Simulation summary

Task: estimate the hybrid DFT (HSE06) result for the (10-14) surface of KScO2 (R-3m) (ending in O over KSc, from the bulk band edges).
Answer: ionization energy 4.92 eV

Task: estimate the r²SCAN+U result for monoclinic MnSiO3 (100) (#14) (terminated by half a plane of Mn, with 2 O beneath, from the bulk band edges).
Answer: ionization energy 3.94 eV